DFT results

We ran MACE-MPA-0 (machine-learned potential) on Sr2AgAuO4 (strontium silver gold oxide) (C2/m, no. 12) and found that its formation energy is -1.7 eV per atom.

We ran GGA-PBEsol on ordered PbCdS1.5Te0.5 (Pm, no. 6) and found that its formation energy is -0.4 eV per atom.